DFT results

We ran PBEsol ΔSCF on r2SCAN+rVV10 geometries on an N atom (bonded to 2 C and Zr, and to Hf of the surface; N-C 1.46 to 1.48 Å, N-Zr 2.37 Å, N-surface Hf 2.37 Å) of intact adsorbed ZrCp(NMe2)3 on clean (1̄11) face of HfO₂ in the monoclinic phase (coverage 0.76 per nm²) (remark: not checked against measurements) and found that its ΔEB N 1s relative to ZrCp(NMe2)3 in the gas phase, N with 2 C and Zr neighbours, averaged over 3 atoms is 0.36 eV.

We ran transition-state theory on RPBE//r2SCAN+rVV10 on the reaction O-H* + O-In(OH)2* → (O)2In(OH)* + H2O (condensation; following O-H* + InMe3 → O-InMe2* + CH4 and then O-InMe2* + H2O → O-InMe(OH)* + CH4 and then O-InMe(OH)* + H2O → O-In(OH)2* + CH4; the grafted In is bonded to one O and one OH of the surface) on non-crystalline SiO₂ bearing 4.1 surface OH groups per nm² (1.45 nm² cell) (remark: not checked against measurements; one patch of a glass that a learned potential made; the products lie above the transition state) and found that its log₁₀(k/s⁻¹) for barrier crossing at 100 °C is 11.8, its log₁₀(k/s⁻¹) for barrier crossing at 200 °C is 12.0, its log₁₀(k/s⁻¹) for barrier crossing at 300 °C is 12.1 and its log₁₀(k/s⁻¹) for barrier crossing at 400 °C is 12.2.

We ran LAK on r2SCAN geometries on an O atom (bonded to 2 Ga and 1 Zn; 3.54 Å from the defect) at interstitial H (charge +1; as a hydroxyl; nearest metals Ga at 2.4 Å, Ga at 2.4 Å, Zn at 2.5 Å, Zn at 2.6 Å and Zn at 2.9 Å) in amorphous ternary oxide containing gallium and zinc in a mole ratio of 1 to 1 (remark: such values missed their lab check; a learned potential made the glass; the sign means little, as η is near 1) and found that its C_Q (e²qQ/h) of ¹⁷O is -4.44 MHz.

When a Li–Sn defect pair (Li_{Zn}–Sn_{Ga}) in InGaZnO₄ (IGZO) [P2/m, No. 10] (with its cations ordered, net spin 1 μB at charge +1 and 0 μB at charge 0) is calculated with DD-r2SCAN + one-dimensional multiphonon theory with HSE06 coupling (remark: other routes probably dominate; such values missed their lab check badly, and real capture can be far faster), the electron-capture cross section of the +1 charge state at 300 K, direct multiphonon process is 3.9e-24 cm².

We ran r²SCAN on one sulfur atom introduced into the amorphous WSi₂ structure (in one cell, at the highest saddle of the easiest endless path, with nearby atoms Si 2.11, Si 2.12, Si 2.34, W 2.72 Å away, without zero-point energy) (remark: not checked against measurements; a most stable site has a host atom moved to another place, and a lower one may have been missed; for H in metallic glasses such barriers are mostly above the measured ones; a learned potential made the glass) and found that its activation energy for diffusion Qd is 3.57 eV.

When perovskite-phase BaZrO₃ with 2 interstitial hydrogen and 1 barium vacancy for every 8 formula units (lowest arrangement found, stress-free, space group Pmm2) is calculated with DD-PBE0 on r2SCAN+rVV10 geometries (remark: not checked against measurements), the calculated band gap is 5.20 eV.

When an O atom (bonded to 1 In, 2 Ga and 1 Zn; 2.51 Å from the defect) at an O vacancy with one H 3.5 Å away (charge -1; as H on metal; the missing O was bonded to 1 In and 2 Ga; the metals nearest to the vacant site are In at 1.5 Å, Ga at 1.7 Å, In at 2.6 Å, Ga at 2.9 Å and Ga at 3.2 Å) in amorphous In-Ga-Zn oxide (In:Ga:Zn = 1:2:1) is calculated with HSE06 on r2SCAN geometries (remark: such values missed their lab check; a learned potential made the glass; metals trap two of the electrons, and in HSE06 such forms are almost never as stable as charge +1), the C_Q (e²qQ/h) of ¹⁷O is 1.59 MHz.

When NH₃ on η2-CuAl(001), Al/Cu termination, axes chosen so that b < c < a is calculated with rev-vdW-DF2, the smallest bond length between N of the adsorbate and Al of the surface is 2.05 Å and the intra-adsorbate N–H bond length is 1.03 Å.

When Al on Zn's site next to a vacancy of Zn in zinc-blende ZnS [F-43m] (charge -1, Cs symmetry) is calculated with HSE06 at r2SCAN's lattice (remark: the defect has a further local mode, which wasn't calculated), the Al–S separation averaged over 4 neighbours of the defect's aluminum atom (64-site supercell, single-k-point sampling) is 2.267 Å.

When the reaction Mo(CH2CHCH2)Cp(CO)2* → Mo(CH2CHCH)Cp(CO)2* + H* on Mo(110) precovered with 11.4 O per nm² (1.75 nm² cell) is calculated with optB88-vdW//rev-vdW-DF2 (remark: the same calculation in rev-vdW-DF2 missed its lab check on clean surfaces' barriers; the layer has a lower arrangement that the search missed; the layer rearranges into a higher form than its reference, and a lower one may exist), the transition-state level on the energy profile, with the gas-phase reactant as zero is -1.01 eV and the ΔEa,app (covered − clean), with gas-phase reference states is 3.10 eV.

When a Zn–vacancy defect pair (Zn_{Al}–V_{Al}) in alpha-alumina [R3̄c, No. 167] (in its lowest form at each charge) is calculated with DD-r2SCAN (remark: not checked against measurements), the trace of the relaxation volume tensor for q = -2, EF at the VBM is 9.9 Å³ and the relaxation volume in charge state -2 with the Fermi level at the conduction band minimum is -6.2 Å³.

We ran ωB97M-V//ωB97X-D3(BJ) on the gas-phase dissociation MgCpPh → MgCp + Ph (remark: not checked against measurements) and found that its BDE(0 K) is 3.27 eV.

When an O atom (bonded to 2 In and 2 Zn; 3.78 Å from the defect) at an O vacancy with one H 2.1 Å away (charge -1; as H on metal; the missing O was bonded to 3 In; the metals nearest to the vacant site are In at 1.8 Å, In at 2.1 Å, In at 2.5 Å, In at 3.7 Å and In at 3.7 Å) in amorphous phase of In-Ga-Zn-O with 3:1:2 cation stoichiometry is calculated with r²SCAN (remark: such values missed their lab check; a learned potential made the glass; the structure isn't a minimum in HSE06; it may ionize in a larger cell; metals trap two of the electrons, and in HSE06 such forms are almost never as stable as charge +1), the C_Q (e²qQ/h) of ¹⁷O is 2.36 MHz and the asymmetry parameter η of the electric field gradient tensor is 0.40.

When an O atom (neighbours Zn at 1.96 Å (which has 4 O), Zn at 2.09 Å (4 O), Zn at 2.10 Å (4 O), In at 2.21 Å (5 O); 3.03 Å from the defect) at an O vacancy (charge +2; the missing O was bonded to 4 Zn; nearest metals Zn at 2.0 Å, Zn at 2.4 Å, Zn at 2.8 Å, Zn at 2.8 Å and Zn at 3.1 Å) in amorphous ternary oxide containing indium and zinc in a mole ratio of 1 to 2 is calculated with LAK on r2SCAN geometries (remark: such values missed their lab check; a learned potential made the glass; includes a lasting rearrangement of the glass), the C_Q (e²qQ/h) of ¹⁷O is 2.80 MHz and the asymmetry parameter η of the electric field gradient tensor is 0.42.

When a surface Cu atom (bonded to 9 Cu, and to Si of the adsorbate; level with the adsorbate-free surface's top heavy atom; Cu-Cu 2.49 to 2.54 Å, Cu-adsorbate Si 2.83 Å) beside intact adsorbed SiF2 on bare Cu(111) surface (coverage 1.14 per nm²) is calculated with PBEsol ΔSCF on r2SCAN+rVV10 geometries (remark: its lab check passed, but had no case like this), the Cu 2p3/2 binding energy (referenced to the Fermi level, calibrated to one measured line) is 932.59 eV and the Cu 2p3/2 chemical shift referenced to the substrate's own Cu 2p3/2 line is -0.22 eV.

When adsorbed CH₂OH on Ru(0001) bearing 1.3 preadsorbed 2,4-dimethylpentadienyl (dmpd) groups per nm² (1.59 nm² cell, dmpd: 2,4-dimethylpentadienyl) is calculated with r2SCAN+rVV10//rev-vdW-DF2 (remark: the same calculation in rev-vdW-DF2 missed its lab check on clean surfaces), the reaction energy to form it from the gases CH₄, H₂O and H₂ is 0.95 eV.

When a N–N defect pair (N_{O}–N_{O}) in ZrSiO₄ (zirconium silicate) [I4₁/amd, No. 141] (charge 0, atom: Zr with 2 N at 2.07 to 2.24 Å and 6 O at 2.10 to 2.41 Å, 2.1 Å from the defect) is calculated with PBEsol ΔSCF on r2SCAN geometries (remark: such values missed their lab check, which had only other elements), the ΔBE(Zr 3d) vs. defect-free bulk is -1.01 eV.

When H_i defect in amorphous Sn-Zn oxide, cation ratio Sn:Zn = 1:1 (155-atom sample no. 1, Fermi level at the conduction band minimum, against ½H2) is calculated with HSE06 (relaxed in HSE06) (remark: a learned potential made the glass; the activation energy is too high, to judge by measurements on In-Ga-Zn oxides), the formation plus migration energy for long-range diffusion, from the lowest-energy site, charge state +1 is 0.19 eV.

We ran r2SCAN on HSE06 geometries on a Pt–Sn defect pair (Pt_{Si}–Sn_{Si}) in diamond cubic silicon (charge +1, spin 1/2, about Cs symmetry, nucleus: Si with 3 Si at 2.33 to 2.36 Å and 1 Sn at 2.55 Å, 6.22 Å from the atom with the most spin) and found that its net unpaired spin inside the atomic Voronoi polyhedron is 0.034 electrons.

We ran r2SCAN+rVV10 on the surface formed by adsorbing HBr on bare Cu₂O(111) at an areal density of 0.8 nm⁻² (1.24 nm² cell) (remark: a rebuilt layer, which a real surface needn't reach; its electronic state is in doubt) and found that its number of cleaved back bonds in the supercell is 10.

We ran HSE06-D3(BJ)//r2SCAN+rVV10 on the ligand transfer F* + Al(NMe2)3 → NMe2* + AlF(NMe2)2, which hands NMe2 to a top Zn atom (originally bonded to 4 F and 1 O) on fluorinated wurtzite ZnO(10-10), with 11.9 F per nm² (1.34 nm² cell) (remark: not checked against measurements; its electronic state is in doubt; the surface is metastable, as it has a lower form) and found that its energy of the most strongly bound state found relative to the separated reactants is -3.32 eV and its energy of the separated products relative to the most strongly bound state found is 2.24 eV.

When the reaction Al(CH3)2* → AlCH3* + CH3* (decomposition of an adsorbed fragment; the group's CH3 moves to a surface Ga atom that is bonded to its site, and its Al atom bonds to a surface As atom that is two bonds from its site) at two bonded surface atoms (Ga-CH3 and As-Al(CH3)2) on otherwise bare GaAs(110) (1.35 nm² cell) is calculated with rev-vdW-DF2//r2SCAN+rVV10 (remark: r2SCAN+rVV10 missed its lab check on barriers; the surface rearranged as it relaxed), the activation barrier relative to the start of the reaction pathway is 0.54 eV and the activation energy for the back reaction is 0.18 eV.

We ran GGA-PBEsol on randomly placed Sc atoms on Al sites in ScAl [Pm3̄m, No. 221] (6.1 per 100 lattice sites, or 12% of the Al sites, begun with parallel moments) (remark: relaxed without spin) and found that its average local moment magnitude is 0.00 μ_B and its maximum magnitude of the on-site magnetic moment is 0.18 μ_B.

When interstitially incorporated La in amorphous Pd₈₀Si₂₀ (relaxed from the largest voids, mean over sites) is calculated with r²SCAN (remark: not checked against measurements; a learned potential made the glass), the E_sol vs. bulk La is -1.89 eV.

When an In atom (neighbours O at 2.08, 2.14, 2.17, 2.17, 2.24 and 2.29 Å; nearest metal Ga at 3.23 Å; 2.13 Å from the defect) at an O vacancy (charge +2; the missing O was bonded to 3 In; nearest metals In at 1.8 Å, In at 2.1 Å, In at 2.5 Å, In at 3.3 Å and Ga at 3.3 Å) in amorphous ternary oxide containing indium and gallium in a mole ratio of 2 to 1 is calculated with r²SCAN (remark: not checked against measurements; a learned potential made the glass; includes a lasting rearrangement of the glass; without the cell's charged background, about 0.2 eV higher per unit of positive charge; with the core hole its sign may differ), the initial-state ΔBE(In 1s) vs. the In mean in the defect-free film is -0.48 eV and the ΔEB(In 1s, initial state) with respect to the same site in the defect-free cell is -0.74 eV.

We ran RPBE//rev-vdW-DF2 on IrF₆ adsorbed on Si-terminated IrSi(011) (axes b < a < c) precovered with 7.6 I per nm² (1.57 nm² cell) (remark: the same calculation in rev-vdW-DF2 missed its lab check on clean surfaces; the layer rearranges into a higher form than its reference, and a lower one may exist; it may split as it lands) and found that its adsorption energy penalty vs. the clean surface (positive = weaker binding) is 2.96 eV.

When a Zn atom (bonded to 4 O; 3.35 Å from the defect) at an O vacancy holding two H (charge +2; as one H on metal and a hydroxyl; the missing O was bonded to 4 In; nearest metals In at 2.2 Å, In at 2.2 Å, In at 2.5 Å, Zn at 3.0 Å and In at 3.1 Å) in amorphous In-Ga-Zn oxide (In:Ga:Zn = 2:1:3) is calculated with r²SCAN (remark: not checked against measurements; a learned potential made the glass; includes a lasting rearrangement of the glass; without the cell's charged background, about 0.2 eV higher per unit of positive charge; with the core hole its sign may differ), the initial-state ΔBE(Zn 1s) vs. the Zn mean in the defect-free film is 0.07 eV and the ΔEB(Zn 1s, initial state) with respect to the same site in the defect-free cell is 0.07 eV.

We ran r²SCAN on interstitial Be in sinoite (disilicon dinitride oxide) (in the lowest form on its migration path) (remark: a rival form or path lies close; not checked against measurements) and found that its lowest eigenvalue of the elastic dipole tensor in charge state +2, with the Fermi level at the VBM (positive for lattice expansion) is -10.4 eV, its second-largest principal value of the elastic dipole tensor Pij at q = +2 with the Fermi level at the valence band edge (positive sign for expansion) is -1.9 eV and its largest eigenvalue of the defect force-dipole tensor at charge +2, with the Fermi level at the valence band edge (positive when the defect expands the lattice) is -0.2 eV.

We ran r2SCAN+rVV10 on an N atom (in a molecule with no bond to the surface; bonded to 2 N; accepting an H bond from N) of intact adsorbed benzotriazole on (0001) face of beta-Si₃N₄ bearing 6.0 NH₂ and 6.0 NH species per square nanometre (coverage 0.67 per nm²) and found that its min. N-N bond distance is 1.30 Å, its N-N bond length (max) is 1.35 Å, its H···A contact length of the accepted hydrogen bond (D = N) is 2.23 Å and its height h above the top non-H atom of the adsorbate-free slab is 2.4 Å.

We ran HSE06 on r2SCAN geometries on a Ga atom (bonded to 4 O at 1.83 to 1.88 Å) (the higher in coupling of 2 such) in amorphous ternary oxide containing gallium and zinc in a mole ratio of 2 to 1 (defect-free, quenched sample 8) (remark: such values missed their lab check; a learned potential made the glass) and found that its C_Q(⁷¹Ga) is 15.4 MHz.

When a Zn atom (bonded to 4 O; 2.46 Å from the defect) at interstitial H (charge +1; as a hydroxyl; nearest metals Zn at 2.3 Å, Zn at 2.5 Å, Zn at 2.5 Å, Zn at 2.5 Å and In at 2.6 Å) in amorphous ternary oxide containing indium and zinc in a mole ratio of 1 to 3 is calculated with HSE06 on r2SCAN geometries (remark: such values missed their lab check; a learned potential made the glass), the zinc-67 quadrupolar coupling C_Q is 51.5 MHz.

When the recoil ejection of AlO from the surface of initially bare Al(111), then modified (added O: 21.8 per nm²) (kick along the outward normal to the group AlO as a whole with ligands that it shared with its neighbours, which has 4 Al-Al, 3 Al-O and 2 O-Al bonds to the surface and whose Al lies 0.66 Å below the highest atom, 0.83 nm² cell at 0 K) is calculated with r2SCAN+rVV10 on r2SCAN geometries (remark: the same calculation in r2SCAN missed its lab check on differences between elements' cohesive energies), the ΔE for removal of neutral AlO to infinity (all atoms frozen) is 13.74 eV.